DFT results

DFT (PBEsol) gives HfCu2Ba2S5(010) (#12) (7.8 Å thick film) an ionization potential of 4.22 eV.
SOGGA predicts that RuNiLaGe2(100) (#119) (12.2 Å thick film) has a D(E) averaged from about 0.2 eV below to about 0.2 eV above E_F of 0.509 states/eV per atom.
DFT (r2SCAN) gives Br substituting for C in Ti3AlC (Pm-3m) (14.3% Br) a D(E) averaged from about 0.4 eV below to about 0.4 eV above E_F of 0.794 states/eV per atom.
DFT (r2SCAN) predicts that AlPt3Fe2(010) (#65) (17.5 Å thick film) has a net magnetic moment μ of 1.17 Bohr magnetons per atom.
DFT (PBEsol) predicts that Zn substituting for Al (site 1 of 2) in Ga3Al2BAs6 (P1) (1 in 4) has an energy of substitution of 0.91 eV.
hybrid DFT (HSE06) gives Pd3Pt4Ru(100) (#139) (7.7 Å thick film) an E_vac − E_F of 5.29 eV.
rMS-RPBEl predicts that NiCaSi2(11-20) (#194) (5.8 Å thick film) has a calculated band gap of 0.00 eV.
hybrid DFT (HSE06) predicts that the (100) surface of SrPdSi3 (I4mm) (6.4 Å film) has a calculated band gap of 0.00 eV.
optB88-vdW gives IrLa2Ca2 (#10) a D(E) averaged from about 0.4 eV below to about 0.4 eV above E_F of 0.911 states/eV per atom.
r²SCAN+D4 predicts that Ca replacing K (Ca_{K}) in ThNa2K2O4 (#12) (1 of 6 replaced) has a net spin magnetic moment per cell of 0.997 Bohr magnetons and a maximum spin magnetic moment on a single atom of 0.023 Bohr magnetons.
DFT (PBEsol) predicts that ordered ScTe0.5Se0.5(11-20) (#194) (5.8 Å thick film) has an E_vac − E_F of 3.26 eV.
DFT (r2SCAN) predicts that TlLa5SeS3 (#8) has a cell volume per atom of 28.1 A^3/atom.
DFT (PBEsol) gives WMo5TaNb2 (#8) a D(E) averaged from about 0.4 eV below to about 0.4 eV above E_F of 0.518 states/eV per atom and an excess enthalpy over a mechanical mixture of C2/m Nb2TaW6 and C2/m Nb2TaMo6 of -3.735 meV atom⁻¹.
DFT (PBEsol) predicts that Se replacing P (Se_{P}) (4-fold site) in AlCa3Na3P4 (#186) (1 of 16 replaced) has an energy of substitution of -0.37 eV.
DFT (PBEsol) gives TaSe4(110) (#124) (12.5 Å thick film) a γ_surf of 0.18 J/m^2.
hybrid DFT (HSE06) gives Zn2Ir3(10-11) (#166) (9.4 Å thick film) a D(E) averaged from about 0.2 eV below to about 0.2 eV above E_F of 0.439 states/eV per atom.
DFT (r2SCAN) gives Ce replacing Zr (Ce_{Zr}) in rocksalt ZrC (#225) (1 of 16 replaced) an energy of substitution of 2.37 eV.
DFT (r2SCAN) gives FeHfGe(100) (#129) (9.6 Å thick film) a D(E) averaged from about 0.2 eV below to about 0.2 eV above E_F of 0.635 states/eV per atom, a degree of spin polarisation around E_F of -12.50 % and a maximum spin magnetic moment on a single atom of 2.765 Bohr magnetons.
MACE-MPA-0 (machine-learned potential) predicts that C substituting for N (next to 3 Hf, 1 Sc and 2 Zr) in ScHf2ZrN4 (P2/m) (1 in 16) has an energy of substitution of 1.48 eV.
DFT (PBEsol) gives V5CoPt4 (P4/mmm) a cell volume per atom of 13.3 A^3/atom.
hybrid DFT (HSE06) predicts that Ca replacing Sr (Ca_{Sr}) in Ag2SrBaTe2F2 (#99) (1 of 4 replaced) has a calculated largest gap near E_F of 2.260 eV and a calculated HOMO-LUMO energy gap ΔE_HL of 2.260 eV.
DFT (PBEsol) gives GaMnNi2(100) (#139) (3.7 Å thick film) a mean distance to the closest neighbouring atom of 2.410 Å, a distance between the top and bottom atomic planes of the slab of 2.230 Å and a shortest nearest-neighbor distance of 2.407 Å.
DFT (LDA) gives In3Pd4 (#148) a D(E) averaged from about 0.4 eV below to about 0.4 eV above E_F of 0.374 states/eV per atom.
DFT (PBEsol) predicts that the (010) surface of AgCuNiSn (Ama2) (4.5 Å film) has an E_vac − E_F of 4.52 eV.